First-principles data

Within RPBE, P diffusing along the (11-23)[1-100] STGB of hcp Ru (remark: the same calculation in r2SCAN missed its lab check) is found to have a diffusion barrier of the P_RuV_Ru pair along [1-100] of 1.40 eV, a diffusion barrier of the P_RuV_Ru pair along [11-2-2] of 1.61 eV, a barrier to phosphorus migration by an interstitial or interstitialcy mechanism along [1-100] of 0.83 eV and a barrier to phosphorus migration by an interstitial or interstitialcy mechanism along [11-2-2] of 1.71 eV.